Computed values

compound	case	method	remark	effective U for charge state +1 [eV]
an O vacancy near the interface of nitrided SiO2 on 4H-SiC(11-20)	2.0 Å into the amorphous SiO2 from interface 1, at a site bonded to 2 Si	r2SCAN	one site in one model; the same calculation in HSE06 missed its lab check	-1.20